r2SCAN+rVV10//rev-vdW-DF2 run on cyclic CCCCHCHCH adsorbed on the Ir(111) surface (remark: the same calculation in rev-vdW-DF2 missed its lab check) finished: ΔE_form (ref. CH4(g) and H2(g)) = 7.83 eV
r2SCAN+rVV10//rev-vdW-DF2 run on Ti(cyclo[CCHCHCHCH])Cp adsorbed on Si-terminated TiSi(210) (axes b < c < a) (remark: the same calculation in rev-vdW-DF2 missed its lab check) finished: formation energy (reference species: Ti(s), CH4(g), H2(g)) = 10.20 eV
HISS run on an interstitial O2 molecule in amorphous In-Zn oxide (In:Zn = 2:1), at a site beside a void where it rests at charge 0 as a triplet O2 molecule, with O bonded to Zn at 2.20 Å, and O bonded to Zn at 2.22 Å, Fermi level at the conduction band minimum, against O2 gas (remark: a learned potential made the glass; not checked against measurements, and a related check on crystals missed; without dispersion; one site in one model; includes a lasting rearrangement of the glass) finished: ΔEf (charge -1) = 0.06 eV
rev-vdW-DF2 run on AlH(iPr-amd) adsorbed on Al/Co-terminated CoAl(110), iPr-amd: N,N'-diisopropylacetamidinate (remark: this method missed its lab check) finished: formation energy ΔEf with respect to solid aluminum and gaseous CH4, NH3 and H2 = 2.96 eV
HISS run on interstitial H near the interface of amorphous SiO2 on amorphous InGaZnO4, 0.6 Å into the amorphous SiO2 from interface 2, bonded to 1 O at charge +1, bonded to 1 Si at charge -1, Fermi level at the VBM of amorphous InGaZnO4, against H2 molecules (remark: one site in one model; not checked against measurements) finished: ΔEf, charge state +1 = -3.69 eV
optB88-vdW//rev-vdW-DF2 run on H adatom on Mo(110) precovered with 11.4 O atoms per nm², lateral cell area: 1.75 nm² (remark: the same calculation in rev-vdW-DF2 missed its lab check on clean surfaces; the layer has a lower arrangement that the search missed) finished: formation energy w.r.t. H2 gas = -0.40 eV
RPBE//rev-vdW-DF2 run on CH2CHCC adsorbed on Cu(111) (remark: the same calculation in rev-vdW-DF2 missed its lab check) finished: ΔE_form (ref. CH4(g) and H2(g)) = 7.05 eV
DD-PBE0 run on one F atom replacing one O atom in amorphous Ga-Zn oxide (Ga:Zn atomic ratio 1:2), O site whose first shell was Zn at 1.96, 1.97, 1.99 and 2.00 Å, electron chemical potential at the CBM, atomic chemical potentials set by ½F2 and ½O2 (remark: a learned potential made the glass; not checked against measurements; one site in one model) finished: ΔEf (charge +1) = 0.09 eV, ΔEf (charge -1) = -0.12 eV
HISS run on oxygen vacancy near the Si4O5N2/Si(001) interface, d = 4.8 Å into a-Si4O5N2 from interface 2, 2 Si nearest neighbors, EF − EV(Si) = 0, O2-molecule chemical potential (remark: one site in one model; probably a metastable form; not checked against measurements) finished: ΔEf, charge state +1 = 7.43 eV
rev-vdW-DF2 run on NH2 adsorbed on Ru(0001) precovered with 2.0 tmm per nm², 1.02 nm² cell, tmm: trimethylenemethane (remark: this method missed its lab check on clean surfaces) finished: ΔE_form (ref. NH3(g) and H2(g)) = -0.63 eV, change in adsorbate binding energy from the clean surface (positive = weakened, negative = strengthened) = 0.11 eV
HSE run on interstitial N2 in amorphous In-Ga-O (In:Ga = 1:1), void-adjacent site where it sits as molecular N2 in charge state 0, neither N bonded to a metal, EF at the CBM, relative to N2 gas (remark: a learned potential made the glass; not checked against measurements; without dispersion; one site in one model) finished: ΔEf (charge 0) = 1.19 eV
r²SCAN run on F on O's site in amorphous In-Ga-Zn oxide (In:Ga:Zn = 5:1:6), at an O site originally bonded to Ga at 1.87 Å, Zn at 2.02 Å, Zn at 2.10 Å, Zn at 2.14 Å, Fermi level at the conduction band minimum, against ½F2 and ½O2 (remark: a learned potential made the glass; not checked against measurements; one site in one model; may include the glass's own relaxation) finished: ΔEf (charge +1) = -1.59 eV
HSE run on substitutional chlorine impurity (Cl_O) in amorphous Ga2O3, for EF at the conduction band minimum and ½Cl2 and ½O2 reservoirs, at the oxygen site formerly bound to gallium at 1.86, 1.86 and 1.91 Å (remark: a learned potential made the glass; not checked against measurements; one site in one model; the ion has left its site, so it's more like an interstitial near a neutral vacancy; includes a lasting rearrangement of the glass) finished: ΔEf (charge -1) = 3.87 eV
HISS run on substitutional nitrogen impurity (N_O) in amorphous InGaZnO4, O site, original bond lengths 2.02 Å (Ga) and 2.11, 2.16, 2.29 Å (In), Fermi energy at the CBM, relative to ½N2 and ½O2 (remark: a learned potential made the glass; not checked against measurements, and a related check on crystals missed; a single hole may be bound too weakly; one site in one model) finished: ΔEf (charge 0) = 5.25 eV
optB88-vdW//rev-vdW-DF2 run on cyclo[CH2CH2CH2CH2CH] adsorbed on N/Ti-terminated TiN(100) (remark: the same calculation in rev-vdW-DF2 missed its lab check) finished: ΔE_form (ref. CH4(g) and H2(g)) = 3.62 eV
r²SCAN run on one N atom replacing one O atom in amorphous In-Zn oxide (In:Zn atomic ratio 1:3), O site whose first shell was Zn at 1.96, 1.96, 2.00 and 2.05 Å, electron chemical potential at the CBM, atomic chemical potentials set by ½N2 and ½O2 (remark: a learned potential made the glass; not checked against measurements, and a related check on crystals missed; a single hole may be bound too weakly; one site in one model) finished: ΔEf (charge 0) = 4.46 eV
rev-vdW-DF2 run on cyclic C(CH3)CH2CH2CHCH adsorbed on the Rh(211) surface (remark: this method missed its lab check) finished: ΔE_form (ref. CH4(g) and H2(g)) = 3.51 eV
optB88-vdW//rev-vdW-DF2 run on Ru(OH) on Al-terminated RuAl(100) (remark: the same calculation in rev-vdW-DF2 missed its lab check) finished: formation energy (reference species: Ru(s), H2O(g), H2(g)) = 0.43 eV
HSE run on single water molecule incorporated molecularly or as two hydroxyl groups in amorphous indium gallium zinc oxide (In:Ga:Zn = 2:1:3), at a site beside a void where it rests at charge 0 as two hydroxyls, with O bonded to Zn at 2.08 Å, In at 2.20 Å, In at 2.30 Å, and O bonded to Zn at 2.00 Å, Zn at 2.01 Å, Zn at 2.31 Å, Fermi level at the conduction band minimum, against water vapour (remark: a learned potential made the glass; not checked against measurements, and a related check on crystals missed; without dispersion; one site in one model; includes a lasting rearrangement of the glass) finished: ΔEf (charge 0) = -0.89 eV
optB88-vdW//rev-vdW-DF2 run on SiICH3 adspecies on the Si termination of tetragonal MoSi2(112) (remark: the same calculation in rev-vdW-DF2 missed its lab check) finished: formation energy ΔEf with respect to gaseous CH4, SiH4, HI and H2 = -1.43 eV
r2SCAN+rVV10//rev-vdW-DF2 run on atomic H adsorbed on Al-terminated θ-CuAl2(001) precovered with 2.2 acac per nm², 1.83 nm² cell, acac: acetylacetonate (remark: the same calculation in rev-vdW-DF2 missed its lab check on clean surfaces; the layer has a lower arrangement that the search missed) finished: formation energy w.r.t. H2 gas = -0.44 eV
r²SCAN run on near-interface O vacancy in Al2O3/Al0.25Ga0.75N(0001), 2.9 Å into amorphous Al2O3 from interface 2 (N face, (000-1), of Al0.25Ga0.75N), site bonded to 3 Al, EF at the Al0.25Ga0.75N VBM, relative to O2 molecules (remark: one site in one model; includes a wider rearrangement of the stack; a lower structure may be missing; not checked against measurements) finished: ΔEf, charge state +2 = 3.28 eV
optB88-vdW//rev-vdW-DF2 run on atomic O adsorbed on Ru/Si-terminated CsCl-type RuSi(110) (remark: the same calculation in rev-vdW-DF2 missed its lab check) finished: ΔE_form (ref. H2O(g) and H2(g)) = -0.33 eV
DD-PBE0 run on one F atom replacing one O atom in amorphous In-Ga-Zn oxide (In:Ga:Zn atomic ratio 1:3:6), at an O site originally bonded to In at 2.12 Å, Zn at 2.15 Å, In at 2.29 Å, In at 2.41 Å, Fermi level at the conduction band minimum, against ½F2 and ½O2 (remark: a learned potential made the glass; not checked against measurements; one site in one model) finished: ΔEf (charge +1) = -0.72 eV, ΔEf (charge -1) = -1.01 eV